DFT results

bixbyite In2O3 in Ia-3, P on O's site / HSE06 hybrid DFT (remark: an unsure finite-size correction; the host's gap may be too narrow; not checked against measurements) / transition level above valence band (+5/+3): 2.04 eV / transition level below conduction band (+5/+3): 0.56 eV
a-InGaZnO4, Ga atom (bonded to 4 O; 3.68 Å from the defect) at interstitial H (charge -1; as H on metal; nearest metals Ga at 1.6 Å, Zn at 1.7 Å, In at 2.9 Å, Zn at 3.0 Å and Zn at 3.5 Å) / LAK on r2SCAN geometries (remark: such values missed their lab check; a learned potential made the glass; usually not the lowest form at this charge; includes a lasting rearrangement of the glass) / quadrupole coupling C_Q of ⁷¹Ga: -17.1 MHz
zirconium-doped wurtzite AlN (12.5% of the cation sites) with 4.17% compensating cation vacancies, unstressed, disorder represented by a single Al40Zr6N48 quasirandom cell / r2SCAN+rVV10 / density: 3.649 g/cm³ / effective polar phonon frequency (perpendicular to c): 634 cm-1 / effective polar phonon frequency (along c): 477 cm-1
the reaction Rh(cod)(Cp)* → Rh(cyclo[CCHCHCHCH])(cod)* + H* on Rh(111) precovered with 10.2 H per nm², 1.57 nm² cell, cod: 1,5-cyclooctadiene / rev-vdW-DF2 (remark: this method missed its lab check on clean surfaces' barriers; the barrier may be too high, as the path starts above the reactants' lowest state; any barrier to entering the layer is left out) / energy of the transition state relative to the gas-phase reactant: -0.94 eV
first transition state in the aqueous cleavage of the Sn-O bond of Sn(OH)3-OSn(OH)2CH3 (a cluster model of a tin-oxo resist) by HF with H3O⁺, 3 further explicit waters, etchant at 1 mol/L, its parts already together, a path on which the metal first binds the new group; at this point: Sn-F forms / B3LYP-D4/C-PCM / Sn-O distance (bond to the leaving group): 1.960 Å / magnitude of the imaginary frequency: 83 cm-1 / Sn-F distance (forming bond): 3.017 Å / angle between the forming bond and the bond to the leaving group: 75 degrees
a-Ga2O3, Ga atom (bonded to 4 O; to 5 O without the defect; 2.54 Å from the defect) at an O vacancy holding one H (charge +1; as H on metal; the missing O was bonded to 3 Ga; nearest metals Ga at 1.7 Å, Ga at 1.9 Å, Ga at 2.5 Å, Ga at 3.1 Å and Ga at 3.5 Å) / LAK on r2SCAN geometries (remark: such values missed their lab check; a learned potential made the glass) / quadrupole coupling C_Q of ⁷¹Ga: 46.4 MHz
dissociative electron capture by gaseous SbO2F to give SbOF + O⁻ / PBE0-D3(BJ)//ωB97X-D3(BJ) (remark: not checked against measurements) / thermochemical threshold energy at 0 K: 0.62 eV
O vacancy near the amorphous SiO2/amorphous InGaZnO4 interface (model 2), d = 4.4 Å from interface 1 into a-SiO2, local coordination 2 × Si / HSE06 hybrid DFT (remark: one site in one model; this method missed its lab check) / isotropic Si-29 hyperfine coupling of the atom with the most spin (charge state +1): -1522.9 MHz
(101) surface of α-cristobalite SiO2 with a single-silanol density of 4.9 nm⁻², Si atom (in C4H12NOSi; bonded to O, N and C, and to O of the surface) of the adsorbed product of the step O-SiMe2(NMe2)* + N2O → O-SiMe(NMe2)(OMe)* + N2 (earlier: SiMe2(NMe2)2 binds at O-H and loses NMe2 as HNMe2), adsorbate coverage of 0.61 per nm² / r2SCAN on r2SCAN+rVV10 geometries (remark: the product may have lower forms) / Bader charge of Si (ground state): 3.07 e / Bader charge of Si (with the core hole, counting its charge): 2.88 e / adsorbate's gain of Bader electrons with the core hole (which overstates the charge transfer): 0.22
(0001) facet of LaF3, ligand transfer F* + HCl → Cl* + HF, which hands Cl to a top La atom (originally bonded to 9 F), 1.33 nm² surface cell / ωB97M-V//r2SCAN+rVV10 (remark: r2SCAN+rVV10 missed its lab check on barriers) / activation barrier (from the adsorbed state): 0.17 eV / transition-state energy (relative to the separated reactants): -0.34 eV / reverse barrier (from the adsorbed products): 0.38 eV / overall barrier (largest rise from any state to a later one, desorption included): 0.50 eV
reaction W((CH3)3CN)(N(CH3)2)* → W(N(CH3)2)* + (CH3)3CN* on Si-terminated tetragonal WSi2(112) / RPBE//rev-vdW-DF2 / activation barrier from the adsorbed reactant: 1.96 eV
amorphous MgAl2O4, reaction Mg-O + H2O → Mg-OH + H-O of one molecule with one Mg-O bond, at one 2.08 Å bond picked as typical, with the attacked Mg bonded to 5 O, and the leaving O to 1 Al and 3 Mg at angles of 89°, 109° and 128° to the bond / PBE0-D3(BJ) on r2SCAN+rVV10 geometries (remark: barely checked against measurements; a learned potential made the glass; other bonds change too; probably about 0.2 eV too low, to judge by coupled cluster on molecules; the search is unsure in glasses with a metal; includes the molecule's move from another atom, where it may react more easily) / activation barrier (from the molecule's lowest state beside the bond): 0.81 eV
reaction MoClBr2⁺(g) → MoClBr(g) + Br⁺(g) / ωB97M-V//ωB97X-D3(BJ) (remark: not checked against measurements) / dissociation energy at 0 K: 6.00 eV
the gas-phase dissociation V(O)H3 → VH3 + O / ωB97M-V//ωB97X-D3(BJ) (remark: not checked against measurements; unsure, as CCSD(T) disagrees) / bond dissociation energy at 0 K: 5.80 eV
pristine C54-TiSi2(001), reaction MoCl5 → MoCl4* + Cl* at a full inhibitor layer of acetic acid (bound by AcOH → C2H3O2* + H*; 3.2 per nm²), less one molecule per cell,, A = 1.57 nm², P = 10 Pa / transition-state theory on rev-vdW-DF2//r2SCAN+rVV10 (remark: not checked against measurements; the slab has a lower form; with estimated vibrations) / log10 of the net rate per site in s⁻¹, ignoring competing reactions (250 °C): 4.1 / log10 of the net rate per site in s⁻¹, ignoring competing reactions (400 °C): 4.1 / log10 of the net rate per site in s⁻¹, ignoring competing reactions (550 °C): 4.0
bare molybdenum(110), reaction MoCl5 → MoCl4* + Cl* at a full inhibitor layer of acetylacetone (enol) (bound by Hacac → C5H7O2* + ½ H2; 3.3 per nm²), 1.54 nm² supercell / optB88-vdW//r2SCAN+rVV10 (remark: not checked against measurements; the top may be a constrained point on the way into the layer) / transition-state energy (relative to the separated reactants): -0.62 eV